DFT results

ωB97M-V//r²SCAN+rVV10 with a CCSD(T) cluster correction gives the etch step (*O)3SiF + HF(g) → (*O)2SiF2 + *OH (HF breaking the Si-O back bond) on α-cristobalite SiO$_{2}$(101) with a single-silanol density of 4.9 × 10^14 cm⁻² (1.63 nm² supercell) (remark: not checked against measurements) an E$_{ads}$ of the reactant prior to reaction (more negative = stronger binding) of -0.60 eV and a ΔE from the separated reactants to the product of 0.17 eV. RPBE//r²SCAN+rVV10 predicts that the removal of one surface atom as GaF3(g) on rearranged form of bare β-Ga2O3(010), after adsorbing 2.9 HF per nm² (1.37 nm² cell) (remark: not checked against measurements; a rebuilt layer, which a real surface needn't reach; an upper bound) has a ΔE$_{removal}$ at the most favorable site found, with any ligands drawn from the surface of 3.19 eV. ωB97M-V//ωB97X-D3(BJ) predicts that gaseous GaMe(NMe2) (name: (dimethylamido)(methyl)gallium) has a change in cation energy upon geometry optimization from the neutral structure of -1.26 eV and an energy of the optimised anion relative to the vertically formed anion of -0.41 eV. r²SCAN predicts that an O atom (bonded to 2 In and 1 Ga; 2.75 Å from the defect) at interstitial H (charge +1; as a hydroxyl; nearest metals Zn at 2.4 Å, In at 2.5 Å, Ga at 2.6 Å, Ga at 2.9 Å and In at 2.9 Å) in amorphous In-Ga-Zn-O (In:Ga:Zn = 3:1:2) (remark: not checked against measurements; a learned potential made the glass; includes a lasting rearrangement of the glass; without the cell's charged background, about 0.2 eV higher per unit of positive charge; with the core hole its sign may differ) has an initial-state chemical shift of the O 1s binding energy from its mean in the defect-free film of -0.17 eV and an initial-state O 1s core-level binding energy shift relative to the same atom in the defect-free structure of 0.09 eV. r²SCAN on HSE06 geometries gives the C-vacancy pair (CO–VO) in α-aluminium oxide (R$\bar{3}$c) (charge -1, spin 1/2, about C1 symmetry, nucleus: Al with 5 O at 1.86 to 1.97 Å, with the most spin) an e²qQ/h of ²⁷Al of 3.44 MHz and a Voronoi spin population of the atom of 0.291 electrons. r²SCAN+rVV10 predicts that polar orthorhombic (Pca21) ZrO$_{2}$ with Sr on 3.12% of the cation sites and compensating vacancies on 1.56% of the O sites (Zr$_{31}$SrO$_{63}$ SQS supercell, one configuration, matched to the polar phase's (001) plane at -3% biaxial strain, own lowest-energy orientation) has a Bader charge of Sr (average) of 1.59 e, a Bader charge of Zr (average) of 2.68 e and a Bader charge of O (average) of -1.34 e. PBE0-D3(BJ)//ωB97X-D3(BJ) predicts that the gas-phase reaction SiCl(CH3)3 + cyclo[OSiH2OSiH2] → Si(CH3)3(OSiH2OSiH2Cl) (second reactant: a molecular model of a siloxane ring of two Si; surface modeled: silica) (remark: not checked against measurements) has an enthalpy of reaction at 298 K of -136.9 kJ/mol. LAK on r²SCAN geometries predicts that a Zn atom (bonded to 5 O at 2.02 to 2.22 Å) (the higher in coupling of 2 such) in amorphous In-Ga-Zn-O (In:Ga:Zn = 4:1:1) (undefected host, quenched structure no. 4) (remark: such values missed their lab check; a learned potential made the glass) has a C_Q (e²qQ/h) of ⁶⁷Zn of 16.1 MHz. r²SCAN ΔSCF on r²SCAN+rVV10 geometries predicts that a C atom (in C10H14IrO4; bonded to H and 2 C; one of 2 alike) of the adsorbed product of the step Si-H* + Ir(acac)3 → Si-Ir(acac)2* + Hacac on H/Si(100)-(2×1) (1 ML, one H per dimer atom) (surface concentration Γ = 0.85 nm⁻²) (remark: not checked against measurements; the product may have lower forms) has a core-level C 1s binding-energy shift (relative to C bonded to H and 2 C in gaseous Ir(acac)3) of -0.13 eV, an initial-state part of the C 1s shift (relative to C bonded to H and 2 C in gaseous Ir(acac)3) of 1.05 eV and a final-state (screening) part of the C 1s shift (relative to C bonded to H and 2 C in gaseous Ir(acac)3) of -1.18 eV. RPBE//r²SCAN+rVV10 predicts that the removal of one surface atom as HfCl4(g) on structurally rearranged, initially clean (001) face of monoclinic HfO$_{2}$ that has adsorbed 11.4 HCl molecules per square nanometer (1.05 nm² supercell) (remark: not checked against measurements; a rebuilt layer, which a real surface needn't reach; an upper bound) has a ΔE$_{removal}$ at the most favorable site found, with any ligands drawn from the surface of 0.36 eV. ωB97M-V/C-PCM//B3LYP-D4 with no outer waters gives the reaction of [Co(H$_{2}$O)$_{6}$]²⁺ with CH$_{5}$N in water to give [Co(CH$_{5}$N)(H$_{2}$O)$_{5}$]²⁺ and H$_{2}$O (ligand, in any protonation state: methylamine) (remark: the same calculation in ωB97M-V/SMD missed its lab check) a log K for binding at 25 °C of 4.7. ωB97X-D3(BJ) predicts that gaseous WO2(NH2)2⁺ (doublet, cation of: diamidodioxotungsten) has a zero-point energy of 1.552 eV. ωB97M-V//ωB97X-D3(BJ) predicts that the reaction Hf(GeH$_{3}$)Cl$_{3}$(g) + e⁻ → HfCl$_{3}$(g) + GeH$_{3}$⁺(g) + 2e⁻ (remark: not checked against measurements) has a thermodynamic energy threshold E$_{thr}$ at 0 K of 10.51 eV. r²SCAN+rVV10 gives a C atom (bonded to 3 C and Ru; one of 2 alike) of intact adsorbed Ru(EtCp)2 on clean Mo(110) (surface concentration Γ = 0.89 nm⁻²) (remark: partly dissociated, with a bond stretched by over 18%) a d$_{min}$(C–C) of 1.43 Å, a length of the longest carbon–carbon bond of 1.50 Å, a bond length d(C-Ru) of 2.25 Å and a height along the surface normal, measured from the adsorbate-free slab's topmost heavy atom of 3.1 Å. ωB97M-V//ωB97X-D3(BJ) predicts that the EI fragmentation pathway LuCl + e⁻ → Lu⁺ + Cl + 2e⁻ (gas phase) (remark: not checked against measurements) has a thermodynamic energy threshold E$_{thr}$ at 0 K of 10.91 eV. r²SCAN predicts that zinc monoxide (P6$_{3}$mc) (wurtzite-type, sheared along [11$\bar{2}$$\bar{3}$] on (11$\bar{2}$2) with the remaining stresses relaxed to zero) has a frequency of the softest non-translational phonon mode in a small supercell under 14% shear strain (negative values denote imaginary modes) of 2.23 THz.